Computed values

Mg2Al3GaGe2N8 (space group Cm) by DFT (r2SCAN) (remark: doubtful) → hole mass (harmonic mean over directions) 0.937 m_e
LiMgCl2Br (space group P21/m) by DFT (r2SCAN) (remark: doubtful) → hole mass (harmonic mean over directions) 1.478 m_e
BaSrZrMnO6 (space group F-43m, no. 216) by DFT (r2SCAN) (remark: not the ground state; doubtful) → hole mass (harmonic mean over directions) 1.221 m_e
SrCaSCl2 (space group P2/m, no. 10) by HSE06+D3(BJ) → hole mass (harmonic mean over directions) 1.049 m_e, shear modulus (Hill average) 15.20 GPa, Young's modulus (Hill average) 38.64 GPa, highest zone-centre vibration of the computed cell 271.4 cm⁻¹, energy of mixing from Ca2SCl2 and Sr2SCl2 in the R-3m structure 7.291 meV/atom, Poisson's ratio (Hill average) 0.271
Sn3Si2CGe4 (space group C2, no. 5) by DFT (r2SCAN) → hole mass (harmonic mean over directions) 0.062 m_e, energy of mixing from Si5CGe4 and Sn5CGe4 in the I-4 structure 14.24 meV/atom
Ge2SnCl4F4 (space group C2/m) by r²SCAN+rVV10 → hole mass (harmonic mean over directions) 0.756 m_e, energy of mixing from Ge2SnF8 and Ge2SnCl8 in the C2/m structure 7.085 meV/atom
CsClF (space group I4/mmm, no. 139) by DFT (LDA) (remark: doubtful) → hole mass (harmonic mean over directions) 4.767 m_e
CsHgBrI2 (space group P21/m) by HISS (remark: doubtful) → hole mass (harmonic mean over directions) 0.970 m_e
Al4NPAs2 (space group I-42m, no. 121) by DFT (PBEsol) (remark: doubtful) → hole mass (harmonic mean over directions) 0.355 m_e
PbCdSTe (space group R3m, no. 160) by AM05 (remark: doubtful: the gap is so narrow that the bands may be inverted) → hole mass (harmonic mean over directions) 0.443 m_e
ordered Sr0.5Ca0.5PdO3 (space group Amm2, no. 38) by MS2 → hole mass (harmonic mean over directions) 2.284 m_e
HgAl2SnO6 (space group R-3, no. 148) by hybrid DFT (HSE06) → hole mass (harmonic mean over directions) 2.016 m_e